Calculated properties

1. KMo2O13P3 (C2/c): r2SCAN+U VB effective density of states at 300 K 1e+20 cm^-3, energy separation to the next valence band of the same spin 0.12 eV, absolute energy difference between the majority- and minority-spin VBMs 1.23 eV
2. ScP2S6 (R3): r2SCAN+rVV10 resistivity × MFP, worst axis 124 ×10⁻¹⁶ Ω m²
3. V4Ni15Cu (P4/mmm): r2SCAN meta-GGA net spin moment 0.00 μB/atom
4. Ru3V2Si (Cmmm): r2SCAN meta-GGA theoretical band gap 0.00 eV
5. C12H15ClN4O3 (P-1): r2SCAN with spin–orbit coupling spin-splitting energy ΔE (VB) 0.00 meV, valence-band spin-splitting coefficient α 0.00 eV Å, SOC-induced conduction-band spin splitting 0.00 meV, linear spin-splitting coefficient of the conduction band 0.00 eV Å
6. Sn2Ti4CN (P-3m1): r2SCAN meta-GGA mean net atomic charge of Ti from Bader analysis 1.47 e, mean net atomic charge of Sn from Bader analysis -0.90 e, mean net atomic charge of C from Bader analysis -2.10 e, mean net atomic charge of N from Bader analysis -1.96 e
7. VRb3S4 (Pnma): r2SCAN+rVV10 B/G ratio 2.33, longitudinal elastic wave velocity (vl) 3.32 km s⁻¹, vt 1.74 km s⁻¹, Debye-averaged speed of sound 1.94 km s⁻¹, Debye temperature (ΘD) 187 K, amorphous limit of the lattice thermal conductivity 0.39 W/(m·K)
8. V2Rb3Br9 (P63/mmc): HSE06 hybrid DFT theoretical smallest direct gap 2.36 eV
9. IrTi3N (Imma): r2SCAN meta-GGA Ti 3d orbital occupancy per atom 2.7, band center ε_3d − EF of occupied Ti states -2.43 eV, Ir 5d orbital occupancy per atom 7.9, band center ε_5d − EF of occupied Ir states -3.20 eV, N 2p orbital occupancy per atom 4.2, band center ε_2p − EF of occupied N states -5.41 eV
10. TiBa4As4 (P42/nmc): r2SCAN+rVV10 energy offset between the first and second valence bands 0.00 eV
11. Ni2B (Fm-3m): r2SCAN meta-GGA density of electronic states at εF 0.40 per eV per atom
12. Ru2CoNb (Amm2): r2SCAN meta-GGA maximum sphere-projected spin moment 1.55 μB, min E(other magnetic orders) − min E(altermagnetic orders) -17 meV per magnetic atom
13. InSBr (P3m1): HSE06 hybrid DFT theoretical band gap 3.26 eV
14. FeMg3Ca4Si8O24 (P1): r2SCAN+U nearest-neighbour bond length d(Si–O) 1.59 angstrom, nearest-neighbour bond length d(Mg–O) 2.04 angstrom, nearest-neighbour bond length d(Fe–O) 2.05 angstrom, nearest-neighbour bond length d(Ca–O) 2.32 angstrom
15. Bi2PdSr (Cmcm): r2SCAN+rVV10 density of electronic states at εF 0.39 per eV per atom
16. MnLaFrSe3 (Cmcm): r2SCAN+rVV10 electric field gradient Vzz at Mn -3.82 ×10²¹ V/m², Mn quadrupolar asymmetry parameter ηQ 0.36, Mn NQCC (absolute value) 30.5 MHz, highest pure quadrupole resonance frequency of manganese 8.93 MHz
17. Al6ZrSc2 (P6/mmm): r2SCAN meta-GGA enthalpy of formation -0.51 eV per atom
18. CoIr5 (Amm2): r2SCAN meta-GGA electric field gradient Vzz at Co 1.06 ×10²¹ V/m², Co quadrupolar asymmetry parameter ηQ 0.49, Co NQCC (absolute value) 10.7 MHz, highest pure quadrupole resonance frequency of cobalt 2.24 MHz
19. Sc3B5O12 (Pmna): r2SCAN meta-GGA B/G ratio 1.75, longitudinal elastic wave velocity (vl) 10.0 km s⁻¹, vt 5.70 km s⁻¹, Debye-averaged speed of sound 6.34 km s⁻¹, Debye temperature (ΘD) 927 K, amorphous limit of the lattice thermal conductivity 2.9 W/(m·K)
20. Ni12Yb2P7 (P-6): r2SCAN meta-GGA interband ε2 at 0.5 eV 83, interband ε2 at 0.75 eV 47, interband ε2 at 1 eV 36, interband ε2 at 1.25 eV 28, interband ε2 at 1.5 eV 19, interband ε2 at 2 eV 15
21. RuNiMgGe (F-43m): r2SCAN meta-GGA unscreened Drude plasma energy 4.52 eV, lowest bulk plasmon energy 19.35 eV, solar-weighted absorptance of an optically thick sample 45 %, visible transmittance T_vis at a film thickness of 10 nm 30 %, mean interband ε″ (800–2500 nm) 29
22. GaNaGe2O6 (C2/c): r2SCAN meta-GGA effective mass of electrons at an angle of 6° to the normal of the (100) plane 0.33 m₀, electron effective mass perpendicular to that direction 0.36 m₀
23. BiNiTi (Pmma): r2SCAN+rVV10 mean Bader atomic volume of titanium 10.9 Å3, mean Bader atomic volume of nickel 15.1 Å3, mean Bader atomic volume of bismuth 33.9 Å3
24. AlAg4Li4 (I4/mmm): r2SCAN meta-GGA L* 91, CIELAB a* (+ red, − green) -2, CIELAB b* 10, CIELAB chroma 10
25. YPdGe3 (P2/m): r2SCAN meta-GGA mean Bader atomic volume of yttrium 16.2 Å3, mean Bader atomic volume of palladium 20.6 Å3, mean Bader atomic volume of germanium 20.3 Å3
26. ordered VW0.5Mo2.5 (I4/mmm): r2SCAN meta-GGA L* 81, CIELAB a* (+ red, − green) 1, CIELAB b* 1, CIELAB chroma 1
27. Ir3NbMg2 (Cmmm): r2SCAN meta-GGA volume-specific absorption cross-section σ_abs/V of a small sphere in H₂O (400–700 nm) 10 μm²/μm³, volume-specific absorption cross-section σ_abs/V of a small sphere in H₂O (700–1350 nm) 4.5 μm²/μm³
28. Na2Te2O5 (C2/c): r2SCAN meta-GGA pressure coefficient of the band gap dE_g/dP -63.2 meV/GPa, theoretical volume deformation potential of the band gap aV 2.07 eV, theoretical volume deformation potential of the minimum direct band gap 2.20 eV, B 32.8 GPa
29. CuRh2CoLa8 (P2/m): r2SCAN meta-GGA electric field gradient Vzz at Cu 5.21 ×10²¹ V/m², Cu quadrupolar asymmetry parameter ηQ 0.95, Cu NQCC (absolute value) 27.7 MHz, highest pure quadrupole resonance frequency of copper 15.8 MHz
30. CuHPO4 (R-3): r2SCAN+U mean Bader atomic volume of copper 10.9 Å3, mean Bader atomic volume of hydrogen 1.7 Å3, mean Bader atomic volume of phosphorus 2.7 Å3, mean Bader atomic volume of oxygen 14.7 Å3
31. Pt2Yb2Li (Immm): r2SCAN meta-GGA net spin moment 0.00 μB/atom
32. HfTiCo2Sb2 (Pm): r2SCAN meta-GGA nearest-neighbour bond length d(Co–Sb) 2.50 angstrom, nearest-neighbour bond length d(Ti–Co) 2.51 angstrom, nearest-neighbour bond length d(Hf–Co) 2.59 angstrom